Calculated properties

crystal; symmetry; functional; result
Ag1 Cl6 Rb1 Sc1; C2; r2SCAN+rVV10; volume 30 Å³/atom
Nb2 Ra3 S7; I4/mmm; r2SCAN+rVV10; "unscreened plasma energy of free electrons 2.93 eV; least unscreened plasma energy over polarisations 0.27 eV; lowest plasmon 1.22 eV; width of clear window above plasmon 0.39 eV; sunlight absorbed by an opaque piece 63 %; daylight through a 10 nm film 62 %"
Ir1 Ni2 Sr2; C2/c; r2SCAN; states at Fermi level with spin-orbit coupling 0.53 per eV per atom
Ga5 Pd1 Sc1; P4/mmm; r2SCAN; "shear modulus 39.1 GPa; Young's modulus 103 GPa; Poisson ratio 0.32; density 6.91 g/cm³; hydrostatic bulk modulus 92.5 GPa; universal anisotropy index 0.43"